Within r2SCAN+rVV10, a wurtzite-type Ga0.67Sc0.33N(0001) capacitor with N-terminated TaN(111) electrodes at zero bias (8 cation planes thick, ordered alloy with zigzag chains of the rarer cation, rock-salt TaN strained to fit the film, abrupt single-domain model, at the interface that the polarization points away from) (remark: not checked against measurements; the electrode is strained by up to 6.5%; an electrode reconstructed) is found to have a number of contacts per unit area between film N and electrode Ta atoms of 7.0 per nm², a shortest N(film)–Ta(electrode) distance of 1.95 Å, an average N(film)–Ta(electrode) bond length of 1.95 Å, a number of contacts per unit area between film Sc and electrode N atoms of 3.5 per nm², a shortest Sc(film)–N(electrode) distance of 2.66 Å and an average Sc(film)–N(electrode) bond length of 2.66 Å.

Within r2SCAN+rVV10, a wurtzite-type Al0.75Sc0.25N(0001) capacitor with Ta-terminated TaC(111) electrodes at zero bias (8 cation planes thick, ordered alloy with zigzag chains of the rarer cation, rock-salt TaC strained to fit the film, abrupt single-domain model, at the interface that the polarization points away from) (remark: not checked against measurements) is found to have a number of contacts per unit area between film N and electrode Ta atoms of 11.1 per nm², a shortest N(film)–Ta(electrode) distance of 2.09 Å, an average N(film)–Ta(electrode) bond length of 2.11 Å, a number of contacts per unit area between film Sc and electrode Ta atoms of 8.4 per nm², a shortest Sc(film)–Ta(electrode) distance of 3.17 Å and an average Sc(film)–Ta(electrode) bond length of 3.17 Å.

a wurtzite-type Al0.75Y0.25N(0001) capacitor with Ta-terminated TaN(111) electrodes at zero bias (8 cation planes thick, ordered alloy with zigzag chains of the rarer cation, rock-salt TaN strained to fit the film, abrupt single-domain model, at the interface that the polarization points away from) was studied in r2SCAN+rVV10 (remark: not checked against measurements; the electrode is strained by up to 7.8%; an electrode reconstructed), where its number of contacts per unit area between film N and electrode Ta atoms equals 10.7 per nm², its shortest N(film)–Ta(electrode) distance equals 2.00 Å, its average N(film)–Ta(electrode) bond length equals 2.09 Å, its number of contacts per unit area between film Al and electrode Ta atoms equals 24.2 per nm², its shortest Al(film)–Ta(electrode) distance equals 3.10 Å and its average Al(film)–Ta(electrode) bond length equals 3.25 Å.

(0001)-oriented wurtzite Al0.67Sc0.33N between shorted (110)-oriented tantalum electrodes (8 cation planes thick, ordered alloy with zigzag chains of the rarer cation, bcc Ta strained to fit the film, single domain, at the interface that the polarization points away from) was studied in r2SCAN+rVV10 (remark: not checked against measurements; the electrode is strained by up to 5.2%; an interface reacted), where its number of contacts per unit area between film N and electrode Ta atoms equals 26.5 per nm², its shortest N(film)–Ta(electrode) distance equals 2.04 Å, its average N(film)–Ta(electrode) bond length equals 2.22 Å, its number of contacts per unit area between film Al and electrode Ta atoms equals 20.5 per nm², its shortest Al(film)–Ta(electrode) distance equals 2.70 Å and its average Al(film)–Ta(electrode) bond length equals 3.02 Å.

Within r2SCAN+rVV10, a wurtzite-type Al0.67Sc0.33N(0001) capacitor with Ta-terminated TaC(111) electrodes at zero bias (8 cation planes thick, ordered alloy with zigzag chains of the rarer cation, rock-salt TaC strained to fit the film, abrupt single-domain model, at the interface that the polarization points toward) (remark: not checked against measurements) is found to have a number of contacts per unit area between film N and electrode Ta atoms of 10.9 per nm², a shortest N(film)–Ta(electrode) distance of 2.58 Å, an average N(film)–Ta(electrode) bond length of 2.61 Å, a number of contacts per unit area between film Al and electrode Ta atoms of 21.7 per nm², a shortest Al(film)–Ta(electrode) distance of 2.81 Å and an average Al(film)–Ta(electrode) bond length of 2.82 Å.

Within r2SCAN+rVV10, a shorted capacitor of wurtzite Al0.75Sc0.25N (0001) between N-ended TaN(111) electrodes (8 cation planes thick, ordered alloy with zigzag chains of the rarer cation, rock-salt TaN strained to fit the film, abrupt single-domain model, at the interface that the polarization points away from) (remark: not checked against measurements; an electrode reconstructed) is found to have a number of contacts per unit area between film N and electrode Ta atoms of 16.7 per nm², a shortest N(film)–Ta(electrode) distance of 2.12 Å, an average N(film)–Ta(electrode) bond length of 2.38 Å, a number of contacts per unit area between film Sc and electrode N atoms of 2.8 per nm², a shortest Sc(film)–N(electrode) distance of 2.45 Å and an average Sc(film)–N(electrode) bond length of 2.45 Å.